Computed values

| Crystal | Case | Functional | Number of gauche bonds in the tails [per cell] | Mean number of bonds to the surface [per molecule] | Mean bond length from the molecule's O to the surface's Cu [Å] |
|---|---|---|---|---|---|
| clean Cu(100) | ordered monolayer of the phosphonic acid C10H6F17O3P (R-PO(OH)2 → RPO3* + H2, R = 1H,1H,2H,2H-perfluorodecyl), 3.16 × 10¹⁴ molecules/cm², 1 per cell | rev-vdW-DF2 | 0 | 4 | 1.98 |